First-principles data

r²SCAN on r²SCAN+rVV10 geometries gives a surface Ru atom (bonded to H and 9 Ru; level with the adsorbate-free surface's top heavy atom; one of 2 alike) beside intact adsorbed Mo(NMe2)4 on adsorbate-free Ru(0001) (adsorbate coverage of 0.99 per nm²) a Bader charge of Ru (ground state) of -0.02 e and a Bader charge of Ru (with the core hole, counting its charge) of -0.29 e.
r²SCAN on r²SCAN+rVV10 geometries gives a surface Ru atom (bonded to 6 Al and 4 Ru, and to Cl of the adsorbate; 0.1 Å above the adsorbate-free surface's top heavy atom; one of 2 alike) beside reacted AlMe2Cl (split into C2H6Al (on Ru) and Cl (on Al and Ru)) on bare (110) face of RuAl (adsorbate coverage of 1.00 per nm²) (remark: other products may be lower) a Bader charge of Ru (ground state) of -1.54 e and a Bader charge of Ru (with the core hole, counting its charge) of -1.40 e.